Task: estimate the MACE-MPA-0 (machine-learned potential) result for a neutral Ir-on-Si antisite defect (IrSi) in Ir1 Pd1 Si1 (F-43m) (48-atom cell, from the pure elements).
Answer: ΔEf 4.00 eV

Task: estimate the HSE12 result for a substitutional Al impurity at the Pt site (AlPt) (next to 9 Cu and 3 Pt) in Cu1 Pt1 (Pmc2_1) (1 in 12).
Answer: density of electronic states g(E) within roughly 0.4 eV on either side of the Fermi level 0.311 states/eV per atom

Q: What does HISS give for the (001) surface of CeTeCl (P4/nmm) (8.1 Å film) (remark: doubtful)?
A: The EA is 4.67 eV.

Q: What does HSE06+D3(BJ) give for a nanosheet of Bi1 In3 Te6 (P2_1/m) (2 layers)?
A: The EA is 4.33 eV.

Q: What does r2SCAN meta-GGA give for a neutral Ga vacancy (VGa) (10-fold site) in Al2 Ga3 Y1 (P-3m1) (36-atom cell)?
A: The average outward relaxation of the first-neighbor shell around the defect is -0.044 Å and the max. displacement of host atoms is 0.449 Å.

Task: estimate the DFT-LDA result for Fe1 Ni1 Ti4(010) surface (Cmmm) (14.3 Å film).
Answer: total magnetic moment per atom 0.00 μB/atom

Q: What does PBEsol+DMFT give for C1 Mn2 Sc2 Si2 (I4/mmm)?
A: The highest long-lived on-site d-electron moment in the paramagnetic (PM) phase is 0.597 μ_B and the highest instantaneous on-site magnetic moment of the d electrons is 1.972 μ_B.

Task: estimate the DFT (PBEsol) result for a substitutional Al impurity at the Zn site (AlZn) in Cu1 Nb2 Zn3 (P6_3/mmc) (1 in 18).
Answer: density of electronic states g(E) within roughly 0.4 eV on either side of the Fermi level 0.815 states/eV per atom

Q: What does HSE06 hybrid DFT give for a (100)-oriented film of Ga5 Mn2 (about 9 Å thick, with Al for the outermost Ga)?
A: The calculated band-gap energy is 0.00 eV.

Q: What does optB86b-vdW give for a neutral Ag-on-Pd antisite in Pd2AgSe4 (Fd-3m) (56-atom cell, from the pure elements) (remark: doubtful: it includes the strain energy of another functional's geometry)?
A: The ΔEf is 1.08 eV.

Task: estimate the r2SCAN meta-GGA result for a substitutional Sn impurity at the Hf site (SnHf) (site 3 of 5) in Hf4 In1 N1 (P2/m) (12.5% Sn) (remark: doubtful: the average over energy may be far from the value at the Fermi level itself, and can even change the other way).
Answer: density of electronic states g(E) within roughly 0.4 eV on either side of the Fermi level 0.490 states/eV per atom

Q: What does HSE06 hybrid DFT give for a nanosheet of Br1 Co1 Se1 (C2/m) (1 layer)?
A: The calculated band-gap energy is 2.29 eV.

Q: What does r2SCAN meta-GGA give for Cu1 O1 S1 Sc1(11-20) surface (R-3m) (3.6 Å film)?
A: The specific surface energy is 0.80 J m-2.

Task: estimate the r2SCAN+rVV10 result for Al1 In1 Se2(100) surface (C2/c) (12.0 Å film).
Answer: specific surface energy 0.23 J m-2

Q: What does r2SCAN meta-GGA give for C3 Mo1 Ti3(001) surface (Cmcm) (6.4 Å film)?
A: The E_vac − EF is 4.08 eV.

Q: What does HSE06 hybrid DFT give for Ga3B4P7 (I-4m2)?
A: The calculated widest DOS gap near the Fermi level EF is 1.092 eV and the calculated energy of the lowest unoccupied state relative to the highest occupied state is 1.092 eV.

Q: What does r2SCAN+SOC give for F6 Pd1 Sb1 (Fm-3m)?
A: The density of electronic states g(E) within roughly 0.2 eV on either side of the Fermi level is 0.765 states/eV per atom.

Task: estimate the SCAN result for a neutral Ge vacancy (VGe) (site 2 of 11) in Ge11 Sn1 (Pm) (24-atom cell) (remark: doubtful: a label or description may not fit the structure that was computed).
Answer: density of electronic states g(E) within roughly 0.4 eV on either side of the Fermi level 0.170 states/eV per atom

Task: estimate the r2SCAN meta-GGA result for a substitutional Cl impurity at the S site (ClS) (next to 3 Ti) in Mo1 S2 Se2 Ti1 (P3m1) (1 in 8) (remark: doubtful: it includes the strain energy of another functional's geometry).
Answer: substitutional energy -0.64 eV

Task: estimate the HSE06 hybrid DFT result for Ge5 Si1 (C2/m).
Answer: volume 22.4 Å³/atom

Q: What does DFT (PBEsol) give for Au1 Ca1 In1 Mg1(010) surface (Cmc2_1) (5.2 Å film)?
A: The specific surface energy is 0.84 J m-2.

Q: What does r2SCAN meta-GGA give for Hf2 In3 Mg1(100) surface (Cmmm) (8.3 Å film)?
A: The average nearest-neighbor distance ⟨dNN⟩ is 3.010 Å, the film thickness measured between the outermost atomic centers is 6.730 Å and the minimum nearest-neighbour distance is 2.974 Å.

Task: estimate the DFT-LDA result for a nanosheet of chromium silicon telluride (R-3) (1 layer).
Answer: total magnetic moment per atom 0.60 μB/atom

Q: What does optPBE-vdW give for N2 S1 Ti2(010) surface (Cmc2_1) (11.8 Å film) (remark: doubtful: it includes the strain energy of another functional's geometry)?
A: The specific surface energy is 1.30 J m-2.